Crystal	Space group	System	Method	Remark	Result
Ta (tantalum)	Im$\bar{3}$m	indium atoms randomly occupying tantalum lattice sites, c = 3.0/100 per lattice site, no phonons, direction-averaged	PBEsol + Kubo-Greenwood	-	residual electrical resistivity 19.1 μΩ cm; concentration-normalised residual resistivity of the defects 6.4 μΩ cm per % of sites
aqueous etch step in which OH⁻ breaks the Si-N bond of SiF$_{2}$-NH in silicon nitride modeled as the ring cluster SiF$_{2}$NH(SiH$_{2}$NH)$_{3}$	-	associative pathway, 3 additional explicit waters, etchant concentration 1 mol/L	r2SCAN-D4/SMD//B3LYP-D4	this method missed its lab check; in ωB97M-V/SMD it lies below a neighboring minimum, so is no barrier from that side	G(TS2, 2 H transfers) − G(separated reactants) at 25 °C 12.8 kJ/mol; Gibbs energy ΔG of transition state 3 (hydrogen transfer step) with respect to infinitely separated reactants at 25 °C -3.5 kJ/mol
amorphous In-Ga-Zn oxide (In:Ga:Zn = 1:1:2)	-	O atom (bonded to 2 In and 1 Zn; 3.37 Å from the defect) at an O vacancy holding one H (charge +1; as H on metal; the missing O was bonded to 2 In and 2 Zn; nearest metals Zn at 1.7 Å, In at 2.2 Å, In at 2.5 Å, Zn at 2.7 Å and Ga at 3.2 Å)	r2SCAN	not checked against measurements; a learned potential made the glass; without the cell's charged background, about 0.2 eV higher per unit of positive charge; with the core hole its sign may differ	initial-state O 1s core-level shift (CLS) from the mean O binding energy in the defect-free film -0.73 eV; initial-state O 1s core-level binding energy shift relative to the same atom in the defect-free structure 0.21 eV
O dangling bond (backed by one Si) with added OH near the interface of SiO2 on Si0.75Ge0.25(001) strained to Si	-	in the amorphous SiO$_{2}$, 5.4 Å away from interface 1	r2SCAN	one site in one model; shallow levels aren't counted; a lower structure may be missing	lowest-energy charge state over the entire Si$_{0.75}$Ge$_{0.25}$ bandgap 0.00 e
SiHCl$_{3}$ at Ni-terminated Ni$_{2}$Si(100) (δ phase, b < a < c axis convention) precovered by 13.4 Si per nm²	-	A = 1.05 nm²	rev-vdW-DF2	-	r(Cl–Si) within the adsorbate 2.04 Å; r(Si–H) within the adsorbate 1.48 Å
Ru(0001) with hcp-site O at one-quarter-monolayer coverage in a (2×2) arrangement	-	band of the Hf-Cl stretch of Cl bonded to Hf (one mode per cell) at the reacting site after the step HfCl4 → HfCl3* + Cl*, simulation cell of 1.0 nm²	PBEsol	the product may have lower forms	mean bond length ⟨r⟩ of the stretching bonds 2.345 Å
Co_5/SiO$_{2}$(101) (α-cristobalite, 2.4 OSiMe3 nm⁻², 2.4 OH nm⁻²)	-	lowest-lying isomer found, unreacted with the support	r2SCAN+rVV10	this method missed its lab check; may include a change of the surface itself; an atom lies within the surface; rests on an intact structure that is metastable against reacting with the surface; the reference is hcp Co, though this method puts fcc lower	E/atom above the bulk metal 2.42 eV
the reaction cyclo[CH2CH2CH2CH2CHCH]* → cyclo[CH2CH2CH2CHCHCH]* + H* on Pt(111)	-	-	RPBE//rev-vdW-DF2	not checked against measurements	reaction energy with each species adsorbed separately 0.07 eV